First-principles data

Si(100)-(2×1), with one NH2 and one H on each dimer, and every NH2 on the same side of the row, surface Si atom (bonded to 3 Si, and to F of the adsorbate; 2.8 Å below the adsorbate-free surface's top heavy atom) beside reacted NF3 (split into N (on Si) and 3 × F (on Si)), coverage 0.85 per nm² by HSE06 ΔSCF on r²SCAN+rVV10 geometries (remark: other products may be lower) → Si 2p3/2 binding energy (referenced to the vacuum level of the adsorbate-free surface, calibrated to one measured line) 104.45 eV, E_B(Si 2p3/2) − E_B(substrate Si 2p3/2) 1.10 eV
SiH2CH3 adsorbed on Si-terminated tetragonal WSi2(112) precovered with 12.9 O per nm², 1.24 nm² cell by rev-vdW-DF2 (remark: the surface itself rearranges; may include a further rebuilding of the surface) → q_Bader(ads) 0.03 e, work-function difference between the surface with and without the adsorbate -0.45 eV, highest harmonic vibrational frequency of the adsorbate 3060 cm⁻¹
ordered Mg₀.₅Zn₀.₅Se (P-4m2, no. 115), point defect Au_Mg, an ordered alloy by DD-RSH-CAM (remark: a lower state may be missing; this method missed its lab check on levels) → zero-phonon line (ZPL) for electron capture at q = 0 2.36 eV, Franck–Condon relaxation energy on electron trapping by the 0 charge state 0.28 eV, mean energy of the phonons coupled to electron capture by a center of charge 0 28 meV, Huang–Rhys factor (lower bound) for electron capture in the 0 charge state 9.9, classical activation energy for non-radiative electron capture by a centre of charge 0 3.89 eV, peak photon energy emitted if electron capture by the 0 charge state is radiative 2.08 eV
the gas-phase insertion SiH2Cl2 + GeH2 → GeH2ClSiH2Cl by ωB97X-D3(BJ) → distance in the product between the formerly bonded Si and Cl atoms 3.57 Å, Si–Cl Mayer bond order in the product (broken bond) 0.04, new Si–Ge bond length in the product 2.36 Å, Mayer bond index for the Si-Ge bond formed in the product 0.93, new Ge–Cl bond length in the product 2.16 Å, Mayer bond index for the Ge-Cl bond formed in the product 0.98